| compound | space group | case | method | remark | result |
|---|---|---|---|---|---|
| Si-Si bond cleavage in SiH(SiH₃)₂-SiH₃ (a cluster model of silicon) by NH₃ in aqueous solution | - | 3 additional explicit water molecules, 1 M etchant, direct pathway without adduct formation | r2SCAN-D4/SMD//B3LYP-D4 | this method missed its lab check | relative Gibbs energy of the pre-reactive complex (25 °C, separated reactants as zero) 30.3 kJ mol⁻¹; Gibbs energy of the transition state relative to the separated reactants (Si-N forms, Si-Si breaks and H transfer, 25 °C) 146.8 kJ/mol; G(product complex) − G(separated reactants) at 25 °C 25.5 kJ mol⁻¹ |
| In-doped rocksalt Al₀.₆₇Sc₀.₃₃N with 16.7% of the cation sites substituted | - | zero external stress, random alloy modelled by one Al₂₄Sc₁₆In₈N₄₈ SQS | r²SCAN | not checked against measurements | lattice parameter a 4.330 Å |
| 4H-SiC | P63mc | Cu on Si's site, in its lowest form at each charge | DD-r2SCAN | not checked against measurements | relaxation volume in charge state 0 3.3 Å3; rate of change of formation energy with (001) in-plane biaxial tensile strain at charge 0 -87 meV/%; dE_f/dε (uniaxial stress ∥ [100], tensile ε > 0, q = 0) -35 meV/% |
| Co | No. 194 | cleavage fracture on a (0001) plane decorated with Si_Co substitutional defects, Si coverage 4.78 atoms nm⁻² or 1 per 4 primitive 1×1 cells, no net cell charge, cleavage through a 1.98 Å interlayer gap | GGA-PBEsol | - | unrelaxed separation energy at an opening displacement of 2.2 Å 4.431 J/m²; unrelaxed W_sep at large separation 4.732 J/m² |
| Ir(CH₂CHCH₂)(CH₂CHCH)* fragmentation step giving Ir(CH₂CHCH₂)* + CH₂CHCH* on an IrAl(110) slab with an Al/Ir mixed termination | - | - | r2SCAN+rVV10//rev-vdW-DF2 | this method puts whole depositions too far uphill | reaction energy for separately adsorbed reactants and products 0.96 eV |
| one ruthenium atom replacing aluminum in the outermost plane of the aluminum-terminated (110) face of gamma-TiAl | - | indices in the basis of the four-atom cell's lattice vectors | r2SCAN+rVV10 on rescaled rev-vdW-DF2 geometries | the same calculation in rev-vdW-DF2 missed its lab check on pure metals; the slab may have a lower magnetic state | ΔE_sub (Ru from Ru(s), Al to Al(s)) 0.36 eV; energy of the impurity at this site relative to the same kind of site 5.5 Å deep (negative means more stable here) 0.48 eV |
| Si–Si scission by HF(aq) at SiF₂-Si in a Si(100) cluster model (edge site, H-terminated Si10 cage) | - | associative attack at 1 molar etchant, with 3 more water molecules included explicitly | ωB97M-V/C-PCM//B3LYP-D4 | this method missed its lab check | relative Gibbs energy of the pre-reactive complex (25 °C, separated reactants as zero) 38.4 kJ mol⁻¹; Gibbs energy of the addition intermediate at 25 °C measured from the isolated reactants 33.8 kJ mol⁻¹; second transition-state free energy at 25 °C for silicon–silicon bond cleavage with 2 hydrogen transfers, referenced to infinitely separated reactants 73.7 kJ mol⁻¹; G(product complex) − G(separated reactants) at 25 °C -63.8 kJ mol⁻¹ |
| Si(110) surface with all other sites capped by H | - | band of the Ge-H stretch of GeH bonded to Ge and two Si (one mode per cell) at the reacting site before the step GeH3* → GeH* + H2(g) (at two bonded surface atoms (Ge-GeH3 and Ge-H)), cell covering 1.3 square nanometres | rev-vdW-DF2 | not checked against measurements | per-cell infrared absorption intensity for light polarized normal to the surface 9.8 km/mol |
| amorphous mixed oxide of indium, gallium and zinc in the atomic proportions 4:2:3 | - | In atom (with a share of the trapped electrons; neighbours O at 2.08, 2.13 and 2.17 Å; nearest metal In at 2.84 Å; 1.72 Å from the defect) at an O vacancy (charge 0; the missing O was bonded to 2 In and 2 Zn; nearest metals In at 1.7 Å, In at 2.2 Å, Zn at 2.2 Å, Zn at 2.6 Å and In at 3.4 Å) | r²SCAN | not checked against measurements; a learned potential made the glass; with the core hole its sign may differ | In 1s binding energy shift in the initial-state approximation, relative to the In mean in the pristine film 0.27 eV; In 1s BE shift (initial state only, same atom, defective minus pristine) -0.04 eV |
| an As dangling bond (backed by one As, one Ga and one In) near the interface of Al2O3 on As-terminated In0.5Ga0.5As(001) | - | 1.3 Å into the In0.5Ga0.5As from interface 1, the upper As-terminated (001) face of In0.5Ga0.5As against Al2O3, total charge +1, reaction: As-H + H in a bond of the channel → bare As + H2 | HSE06 + transition-state theory with a kT/h prefactor | one path at one site in one model; the bonds that change differ from those named; the reactants have a lower arrangement; not checked against measurements | log10 of the ZPE-corrected forward rate constant in s⁻¹ at 125 °C -8.5; log10 of the ZPE-corrected forward rate constant in s⁻¹ at 400 °C 0.5 |
| C | No. 227 | B interstitial defect, charge state q = 0, spin S = 1/2 | r²SCAN | - | smallest eigenvalue of the on-site force-constant matrix of B 29.3 eV/Å²; intermediate principal value of the onsite force-constant tensor Φ_ii of the boron atom 35.9 eV/Å²; largest eigenvalue of the on-site force-constant matrix of B 41.8 eV/Å² |
| thermal ALD of CuAl2 on Al-terminated θ-CuAl2(001) from Cu(dmap)2, then Al(CH3)3 | - | doses: 10 Pa for 2 s then 100 Pa for 10 s, with 5 s purges, dmap: 1-dimethylamino-2-propoxide | a mean-field microkinetic model on r2SCAN+rVV10//rev-vdW-DF2 (worse than guessing on published processes) | this model missed its lab check; the precursor already loosens a ligand as it lands; the model has no sink for the precursor's carbon, so any that stays limits growth; saturation is unsure, as dense layers rebuild the surface; no growth of CuAl2, with solid Al2O3 favoured; that may be false, as this functional puts deposition too far uphill; the co-reactant alone keeps depositing its own metal; a gap in growth may be false, as a full layer can jam in the model | net per-cycle Al growth at 300 °C 0.00 atoms/nm²; net per-cycle Cu growth at 300 °C 0.00 atoms/nm²; net per-cycle Al growth at 400 °C 0.00 atoms/nm²; net per-cycle Cu growth at 400 °C 0.00 atoms/nm² |
| monoclinic (P21/c) Hf0.5Zr0.5O2 with Se on 3.12% of the anion sites | - | stress-free, one quasi-random Hf16Zr16O62Se2 cell | r2SCAN+rVV10 | - | ε_r^S (static, mean) 20.2; lowest principal static dielectric constant at constant strain 16.4; median principal value of the static relative permittivity tensor, constant strain 21.4; highest principal static k value at fixed strain 22.7 |
| hydroxylated ZnO (wurtzite) (0001), 5.6 bridging OH/nm^2 | - | reaction O-H* + GaCl3 → O-GaCl2* + HCl (first ligand exchange), cell cross-section 1.08 nm² parallel to the surface | r2SCAN+rVV10 | this method missed its lab check on barriers; the polar slab has an unscreened field; the saddle may be that of another motion | activation barrier from an intermediate 1.99 eV; TS energy vs. separated reactants -1.95 eV; reverse barrier from an intermediate 1.33 eV; maximum uphill energy along the full pathway through desorption, from any state to any later one 2.50 eV |
| gas-phase reaction MoCpH(CO)3 → MoCpH(CO)2 + CO | - | - | a collision-limit estimate on ωB97M-V//PBE0-D3(BJ) | not checked against measurements; a ground state's spin is unsure | log10 of the upper-bound first-order rate constant (s⁻¹) in the high-pressure limit at 200 °C -4.4; log10 of the upper-bound first-order rate constant (s⁻¹) in the high-pressure limit at 300 °C -0.6; log10 of the upper-bound first-order rate constant (s⁻¹) in the high-pressure limit at 400 °C 2.1 |
| ordered Hf₀.₅Zr₀.₅O₂ | No. 7 | complex formed by the O vacancy and a H interstitial defect, polar orthorhombic phase, Hf and Zr in alternate (001) planes, charge -2, spin 1/2, on the O site with 1 Hf and 2 Zr at a mean 2.11 Å, about C1 symmetry, nucleus: O with 2 Hf at 2.02 to 2.08 Å and 1 Zr at 2.15 Å, 3.24 Å from the atom with the most spin | r2SCAN on HSE06 geometries | - | oxygen-17 quadrupole coupling constant (QCC) 1.71 MHz; Voronoi spin population of the atom 0.051 electrons |
| oxygen vacancy with incorporated fluorine near the interface of amorphous SiO₂ on amorphous InGaZnO₄, model 2 | - | distance from interface 1 into the amorphous SiO₂: 0.4 Å | HISS | one site in one model; shallow levels aren't counted; includes a wider rearrangement of the stack | q for E_VBM ≤ E_F ≤ E_CBM in a-InGaZnO₄ 1 e |
| gaseous Si(tBu)Cl3⁺ | - | doublet, cation of: (tert-butyl)trichlorosilane | ωB97X-D3(BJ) | - | centre-to-ligand Si–C distance 2.205 Å; centre-to-ligand Si–Cl distance 1.986 Å; θ(C–Si–Cl) 104 deg; Cl–Si–Cl angle 114 deg |
| interstitial O in an amorphous HfO₂ stack with W(110) electrodes on both sides and 6.2 extra O per nm² | - | interface 1, 3.4 Å on the electrode side, density per area 8.8×10¹³ cm⁻² | LAK | one site in one model; includes a wider rearrangement of the stack; only its sign was checked against measurements | shift in electron barrier height (positive if the EWF increases) -0.03 eV |
| asymmetric Σ3 (11 11 1̄)/(115) tilt boundary about [11̄0] in face-centred cubic iridium | - | - | RPBE | not checked against measurements | work of separation into two free surfaces 4.45 J/m² |
| amorphous mixed oxide of indium, gallium and zinc in the atomic proportions 5:1:3 | - | Zn atom (bonded to 4 O; 3.98 Å from the defect) at an O vacancy holding two H (charge +2; as one H on metal and a hydroxyl; the missing O was bonded to 3 In and 1 Zn; nearest metals In at 2.0 Å, In at 2.5 Å, In at 2.6 Å, Zn at 2.6 Å and In at 3.6 Å) | LAK on r2SCAN geometries | such values missed their lab check; a learned potential made the glass | C_Q(⁶⁷Zn) 18.8 MHz |
| an O vacancy near the interface of amorphous HfO2 on monolayer MoS2 | - | 4.2 Å into the amorphous HfO2 from interface 1, at a site bonded to 3 Hf | TASK | one site in one model; one charge is only metastable; the same calculation in HSE06 missed its lab check | trap level E_t(+1/0) measured from E_V of the MoS₂ monolayer 2.72 eV |
| ZnMe2 adsorbed on bare NiAl(110) | - | undissociated, 1.08 molecules/nm² | rev-vdW-DF2 | the same calculation in r2SCAN+rVV10 missed its lab check; at best metastable, as a reacted form is lower in r2SCAN+rVV10 | ΔE_ads (negative means binding) -0.36 eV |
| amorphous ternary oxide containing gallium and zinc in a mole ratio of 5 to 1 | - | O atom (neighbours Ga at 1.84 Å (which has 4 O), Ga at 1.85 Å (3 O), Zn at 2.08 Å (4 O); 2.9 Å from the defect) at an O vacancy (charge +1; the missing O was bonded to 2 Ga and 1 Zn; nearest metals Ga at 1.9 Å, Ga at 2.0 Å, Zn at 2.5 Å, Ga at 3.0 Å and Ga at 3.2 Å) | HSE06 on r2SCAN geometries | not checked against measurements; a learned potential made the glass; this form is never the stable one in HSE06 | A_iso(¹⁷O) -81.0 MHz; smallest-magnitude ¹⁷O A-tensor principal component -61.0 MHz; intermediate-magnitude principal value of the ¹⁷O hyperfine tensor -62.0 MHz; largest-magnitude ¹⁷O A-tensor principal component -120 MHz |
| CHOH* dissociation into HCO* and H* on the Si-terminated C49-TiSi₂(021) surface (a < c < b) | - | - | harmonic transition-state theory on optB88-vdW//rev-vdW-DF2 | the same calculation in rev-vdW-DF2 missed its lab check on barriers | log10(k_1/s⁻¹), forward step, T = 200 °C 10.7; log10(k_1/s⁻¹), forward step, T = 300 °C 11.2; log10(k_1/s⁻¹), forward step, T = 400 °C 11.5; log10 of the backward rate constant in site⁻¹ s⁻¹ at 300 °C and unit coverages 4.1 |
| GaN(0001)-(2×2):H with N adatoms | - | reaction Mg(C5H5)2(g) + H* → MgC5H5* + C5H6(g) (exchange with a surface group; the molecule's C atom bonds to the surface group's H atom, and the rest of the molecule stays on the surface) at a surface N adatom, cell cross-section 1.05 nm² parallel to the surface | rev-vdW-DF2//r2SCAN+rVV10 | not checked against measurements; the saddle covers only part of the step | surface reaction barrier from the adsorbed reactant, E_act 1.44 eV; TS energy vs. separated reactants 0.63 eV; reverse barrier (from the adsorbed state) 0.65 eV; maximum uphill energy along the full pathway through desorption, from any state to any later one 1.44 eV |
| dissociation of adsorbed CHNH₂ into CHNH* and H* on Si-terminated t-WSi₂(112) (tetragonal) | - | - | rev-vdW-DF2 | this method missed its lab check; the surface itself rearranges | reaction barrier measured from the adsorbed reactant 0.92 eV |
| Si₂N₂O | No. 36 | O vacancy, charge state -2 | r²SCAN | the vacancy's electrons may be shared out unevenly | Bader charge on a single N atom at 3.7 Å from the defect centre -2.32 e; Bader charge on a single Si atom at 4.3 Å from the defect centre 3.12 e; Bader charge on a single N atom at 4.9 Å from the defect centre -2.27 e |
| CaZrO₃ perovskite | - | biaxially strained (001) film, ε = +2%, space group P21/m, pseudo-cubic frame with a ≤ b | PBEsol on r2SCAN+rVV10 geometries | not checked against measurements | mean Born dynamical charge of calcium in the a direction 2.46 e; average Born dynamical charge of Ca along b 2.36 e; mean Born effective charge Z*_cc of Ca 2.43 e; mean Born dynamical charge of zirconium in the a direction 5.80 e; average Born dynamical charge of Zr along b 5.72 e; mean Born effective charge Z*_cc of Zr 5.93 e |
| adsorbed CH₃CH₂I on Ru(0001) | - | - | detailed balance with unit sticking on RPBE//rev-vdW-DF2 | the same calculation in rev-vdW-DF2 missed its lab check on binding energies | log10 k_des(200 °C) in s⁻¹ 12.0; log10 k_des(300 °C) in s⁻¹ 12.7; log10 k_des(400 °C) in s⁻¹ 13.1 |
| amorphous ternary oxide containing indium and zinc in a mole ratio of 1 to 5 | - | Zn atom (bonded to 4 O; 3.19 Å from the defect) at an O vacancy holding one H (charge +1; as H on metal; the missing O was bonded to 1 In and 3 Zn; nearest metals Zn at 1.9 Å, Zn at 2.0 Å, In at 2.4 Å, Zn at 2.8 Å and Zn at 3.1 Å) | r²SCAN | not checked against measurements; a learned potential made the glass; without the cell's charged background, about 0.2 eV higher per unit of positive charge; with the core hole its sign may differ | Zn 1s binding energy shift in the initial-state approximation, relative to the Zn mean in the pristine film 0.29 eV; Zn 1s BE shift (initial state only, same atom, defective minus pristine) 0.00 eV |
| monoclinic ZrO₂ | - | complex formed by Si replacing Zr and a H interstitial defect, charge -1, C1 symmetry, local vibrational mode: the highest of 6, mainly a stretch of Si-H | r²SCAN | - | v = 0 → 1 transition wavenumber in this mode's one-dimensional anharmonic potential 2637 cm⁻¹; anharmonic first-overtone frequency 5210 cm⁻¹; anharmonic fundamental frequency with H replaced by D 1909 cm⁻¹; hydrogen-to-deuterium ratio of anharmonic vibrational wavenumbers 1.381; percentage change in wavenumber from harmonic to anharmonic -2.4 % |